Simulation summary

crystal; space group; functional; mean distance from the S site to its 4 nearest neighbours [Å]
BeCuGaS3; Cc; DFT (r2SCAN); 2.235
MgHg2Zn3S6; Cm; DFT (PBEsol); 2.419